First-principles data

At the PET-OMAD-S (machine-learned potential) level, the (110) surface plane of AuSrAs in No. 109 (film 4.6 angstroms in thickness) shows a surface energy of 0.67 J/m2.
According to HSE06, a substitutional Cl impurity at the O site (site 2 of 4) in AlSc₃O₆ in No. 36 (1 out of 24) (remark: doubtful: it includes the strain energy of another functional's geometry) has a substitution energy of 6.12 eV.
At the r²SCAN+SOC level, the (110) surface of TaRh2Ga in P4/mmm (6.1 Å film) shows a density of states within about 0.2 eV of the Fermi level of 0.615 states/eV per atom.
At the HSE06 level, a substitutional Se impurity at the S site (4-fold site) in Co₂BaS₃ in No. 63 (1 out of 12) shows a net spin moment of the cell of 24 μB and a largest spin moment on one atom of 2.467 μB.
At the PBEsol+D3(BJ) level, a substitutional C impurity at the N site (site 4 of 4) in GaIn₅N₆ in No. 146 (1 out of 12) (remark: doubtful: it includes the strain energy of another functional's geometry) shows a substitution energy of 3.66 eV.
At the r2SCAN level, a neutral Ni antisite on the Co site in NiCo₄Nb in No. 216 (24-atom simulation cell) shows a mean outward shift of the defect site's first shell of neighbours of 0.007 Å and a largest shift of a host atom of 0.059 Å.
According to r2SCAN, a film with its surfaces parallel to the (001) planes of ordered Ta₀.₈Nb₀.₂C (approximately 9 Å thick) has a work function of 3.41 eV.
At the vdW-DF-cx level, the (001) surface plane of TiScSi in No. 129 (film 7.2 angstroms in thickness) shows a work function of 2.62 eV.
At the rVV10 level, an ultrathin sheet of PtSn₂S₄Se₂ in No. 8 (2-layer slab) (remark: doubtful) shows an electron affinity of 5.30 eV.
At the LDA level, a substitutional Cu impurity at the In site (site 2 of 2) in ε-indium monoselenide in No. 187 (1 out of 16) shows a theoretical gap between filled and empty levels of 0.000 eV.
At the PBEsol level, the (100) surface plane of SnNi₂Pu₂ in No. 127 (film 10.5 angstroms in thickness) (remark: not the ground state) shows a net moment of 2.08 μB/atom.
At the LDA level, the (110) surface plane of InRuZrSc in No. 99 (film 11.4 angstroms in thickness) shows a work function of 4.31 eV.
At the r2SCAN level, a substitutional Cu impurity at the Pd site (11-fold site) in AlPd₅Nb in No. 123 (1 out of 20) shows a lattice constant a of 3.966 Å, a lattice constant c of 6.897 Å, a mean distance from the doped site to its 11 nearest neighbours of 2.728 Å and a change in volume per atom of -0.419 %.
According to HSE06, Al₃NiPt₂ in No. 160 has a bulk modulus of 143 GPa.
At the PBEsol level, AuCuRb₂O₄ in No. 38 (remark: doubtful: it relaxed to a cell whose proportions differ from the given one's by over 8%) shows a volume of 20.5 Å³/atom.
At the HISS level, a substitutional Mg impurity at the Ga site (next to 1 In and 3 Se) in ordered In₀.₅Ga₀.₅Se in No. 187 (1 out of 12) shows a theoretical widest gap near the Fermi level of 1.005 eV, a theoretical gap between filled and empty levels of 0.251 eV, a net spin moment of the cell of 1 μB and a largest spin moment on one atom of 0.149 μB.
At the PBEsol level, AgAuSn in F-43m shows a density of states within about 0.2 eV of the Fermi level of 0.369 states/eV per atom, a mean Fermi velocity of 11.12 10⁵ m/s, a shear modulus (Hill average) of 6.79 GPa, a Young's modulus (Hill average) of 19.87 GPa, an elastic constant C11 of 95.30 GPa and an elastic constant C12 of 87.27 GPa.
At the HISS level, a film with its surfaces parallel to the (001) planes of calcium peroxide (CaO₂) (~14 Å thick, outermost Ca replaced by Ba) shows a theoretical smallest direct gap of 2.914 eV.
At the HSE06 level, a neutral Ti vacancy defect in TiIn₂CaO₆ in No. 146 (40-atom simulation cell) shows a theoretical widest gap near the Fermi level of 2.220 eV, a theoretical gap between filled and empty levels of 0.508 eV, a net spin moment of the cell of 4 μB and a largest spin moment on one atom of 0.617 μB.
At the r2SCAN level, P substituting for O (5-fold site) in BaO3 in Aea2 (8.33% P) shows a net spin moment of the cell of 1 μB and a largest spin moment on one atom of 0.116 μB.
At the r²SCAN+SOC level, SnZnAgCuS₄ in No. 4 shows an energy of mixing from Cu2ZnSnS4 and Ag2ZnSnS4 in the Pmc21 structure of 2.034 meV/atom.
According to HISS, the (001) surface plane of TaBa₂O₄ in No. 139 (film 19.9 angstroms in thickness) (remark: doubtful: it includes the strain energy of another functional's geometry) has a surface energy of 0.28 J/m2.
At the AM05 level, a neutral La antisite on the Al site (site 1 of 4) in Al₈La₃Sr in No. 8 (36-atom cell, chemical potentials of the pure elements) (remark: doubtful: it includes the strain energy of another functional's geometry) shows a defect formation energy of 1.54 eV.
At the r2SCAN level, C substituting for N (next to 4 In) in In4GaN5 in I-4 (1 in 15) (remark: doubtful: the moment doesn't fit the electron count, so bands are partly filled on this k-mesh) shows a net spin moment of the cell of 0.789 μB and a largest spin moment on one atom of 0.269 μB.
At the EAM (force field) level, AlCo₅ in No. 189 shows an elastic constant C44 of 59.66 GPa, a Poisson's ratio (Hill average) of 0.351, a longitudinal speed of sound in a polycrystal of 5.529 km/s, a transverse speed of sound in a polycrystal of 2.650 km/s and an elastic Debye temperature of 389.2 K.
At the HSE06 level, the neutral Pd self-interstitial in Zn₂Pd₃O₈ in No. 12 (26-atom cell, chemical potentials of the pure elements) (remark: doubtful: it includes the strain energy of another functional's geometry) shows a defect formation energy of 2.89 eV.
According to LDA, a (010) film of Zr2O (about 8 Å thick, with Hf for the outermost Zr) has a work function of 4.16 eV.
According to r²SCAN+rVV10, a substitutional Cd impurity at the In site in AlGa₃In₄Se₈ in No. 111 (1 out of 8) has a substitution energy of 0.65 eV.
At the r²SCAN+SOC level, a substitutional Cl impurity at the S site in ZrHfCS in No. 186 (1 out of 8) shows a density of states within about 0.4 eV of the Fermi level of 0.247 states/eV per atom.
At the r²SCAN+SOC level, the (110) surface plane of In₂AgCa₃ in No. 123 (film 10.5 angstroms in thickness) (remark: doubtful: it includes the strain energy of another functional's geometry) shows a surface energy of 0.63 J/m2.
According to HSEsol, a neutral Cd vacancy defect (site 1 of 6) in Cd₈S₅SeTe₂ in No. 25 (32-atom simulation cell) has a theoretical gap between filled and empty levels of 0.000 eV, a net spin moment of the cell of 2 μB and a largest spin moment on one atom of 0.344 μB.
At the PBEsol level, Sn₂Ge₂SeTe₃ in No. 8 shows a lattice constant a of 7.349 Å, a lattice constant b of 4.239 Å, a lattice constant c of 14.32 Å, a density of 6.383 g/cm³, a mean distance to the nearest neighbour of 2.897 Å and a mean distance from Ge to its 6 nearest neighbours of 2.956 Å.